- wurtzite silicon carbide, wurtzite input cell: r2SCAN (remark: doubtful: it includes the strain energy of another functional's geometry) energy relative to the R3m phase 4.13 meV atom⁻¹